Simulation summary

Formula, Space group, Method, Result
LuBiBr6 (lutetium bismuth bromide), R3, PBE, net moment 0.00 μB per atom
Y2HfO5 (yttrium hafnium oxide), Cmcm, HSE06, theoretical band gap 5.82 eV
Li6OF4, R-3m, r2SCAN+rVV10, volume 8.9 Å³ per atom
Na2CuAlP2, Ibam, "PBEsol, on the structure from r2SCAN+rVV10", electronic permittivity in PBEsol 9.05